{"formula": "(311)-oriented L12 Pd3Cu surface", "case": "11.5 Å slab", "xc": "r2SCAN meta-GGA", "surface energy [J/m²]": 1.80}